DFT results

Compound & Method & Remark & Harmonic free energy of adsorption at 10 Pa (200 °C) [eV] & Harmonic free energy of adsorption at 10 Pa (300 °C) [eV] & Harmonic free energy of adsorption at 10 Pa (400 °C) [eV] \\
\hline
Al(CH₃)F₂* on γ-TiAl(110) with Al termination & r2SCAN+rVV10//rev-vdW-DF2 & the same calculation in rev-vdW-DF2 missed its lab check on binding energies; the slab's lower magnetic state isn't used & -0.86 & -0.60 & -0.34 \\
SiCl₃I/CoSi(100) with mixed Co/Si termination & optB88-vdW//rev-vdW-DF2 & the same calculation in rev-vdW-DF2 missed its lab check on binding energies & 0.21 & 0.47 & 0.72 \\
SiF₃I/NbSi₂(101̄2) (Si-terminated) & r2SCAN+rVV10//rev-vdW-DF2 & the same calculation in rev-vdW-DF2 missed its lab check on binding energies & 0.85 & 1.09 & 1.32 \\
CH₃OH/Mo₅Si₃(110) (Si-terminated) & rev-vdW-DF2 & this method missed its lab check on binding energies & 0.61 & 0.86 & 1.10 \\
CH₃NCO adsorbed on the Ru (101̄1) facet & rev-vdW-DF2 & this method missed its lab check on binding energies & -0.84 & -0.56 & -0.29 \\
Al(CH₃O)Cl₂/Al₃Ta(110) (Al-terminated) & optB88-vdW//rev-vdW-DF2 & the same calculation in rev-vdW-DF2 missed its lab check on binding energies & -1.46 & -1.19 & -0.91 \\
SiH₃OC(CH₃)(CHC(CH₃)(O)) adsorption on Si-terminated NiSi₂(111) & optB88-vdW//rev-vdW-DF2 & the same calculation in rev-vdW-DF2 missed its lab check on binding energies; a lower, chelated state may have been missed & -0.45 & -0.15 & 0.15 \\
SiI₂ on a C54 TiSi₂(131) surface terminated by both Si and Ti atoms (indexed with a < b < c) & rev-vdW-DF2 & this method missed its lab check on binding energies; some starts fell apart, so it may be short-lived & -1.73 & -1.46 & -1.19 \\